DFT results

monoclinic Ba3 Hf1 P6 Zr2 [C2/m, no. 12] / r2SCAN / volume 24.9 Å³ per atom
triclinic Br1 Cl2 I1 [P-1, no. 2] / PET-MAD-S 1.6+D3(BJ) (machine-learned potential) / volume 32.2 Å³ per atom